{"compound": "GaAlIn6Se8", "space_group": "Amm2", "method": "rSCAN", "mean electron mass [electron masses]": 0.43}
{"compound": "InCsP2S6", "space_group": "Imm2", "method": "DFT-PBE", "mean electron mass [electron masses]": 0.78}
{"compound": "Zr2SrBaO6", "space_group": "Pmm2", "system": "at p = 3 GPa", "method": "DFT-PBEsol", "mean electron mass [electron masses]": 0.48}
{"compound": "CaF2", "space_group": "Fm-3m", "method": "PW91", "mean electron mass [electron masses]": 0.55}
{"compound": "Ti2PbSrO6", "space_group": "P4/mmm", "method": "optB88-vdW", "mean electron mass [electron masses]": 0.64}
{"compound": "Y2ScBN4", "space_group": "Pmm2", "method": "DFT-PBE", "remark": "doubtful: the gap is so narrow that the bands may be inverted", "mean electron mass [electron masses]": 0.52}
{"compound": "Sn2GeSiO8", "space_group": "Cmm2", "system": "(010) in-plane biaxial strain of -3.6%, no out-of-plane cell relaxation", "method": "DFT-PBEsol", "mean electron mass [electron masses]": 0.29}
{"compound": "laffittite (HgAgAsS3)", "method": "mBJ", "mean electron mass [electron masses]": 0.57}